Formula & Space group & Case & Functional & Work function Φ [eV] \\
\hline
(110)-oriented CuGaGe surface & F-43m, #216 & 4.1-Å-thick slab & r2SCAN+SOC & 4.53 \\